DFT results

We ran PET-OMAD-S (machine-learned potential) on CaAgSb in F-43m and found that its bulk modulus is 51 GPa.
We ran GGA-PBEsol on Gd2GeNi2Si5 in Amm2, No. 38 and found that its bulk modulus is 120 GPa.
When CdRb2Sb2Zn in P-6m2, No. 187 is calculated with BEEF-vdW, the bulk modulus is 20 GPa.
When CsSnP in R3m is calculated with GGA-PBEsol, the bulk modulus is 29 GPa.